Computed values

r2SCAN+rVV10 predicts that the (001) surface of NiPSe3 (C2/m) (ending in 3 Se over P) has a local magnetic moment of the topmost Ni atoms of 1.32 μ_B.
r²SCAN predicts that the (001) surface of SrRuO3 (P21/m) (ending in O over RuO) has a local magnetic moment of the topmost Ru atoms of 0.93 μ_B and a local magnetic moment of the topmost O atoms of 0.09 μ_B.
r2SCAN+rVV10 gives Pd(AsF6)2(01-2) (P-1, triclinic) (terminated by 2 F over 4 F) a local magnetic moment of the topmost Pd atoms of 1.45 μ_B.
r²SCAN gives B2 VMn(111) (terminated by half a plane of Mn over V) a local magnetic moment of the topmost Mn atoms of 3.74 μ_B and a local magnetic moment of the topmost V atoms of 2.37 μ_B.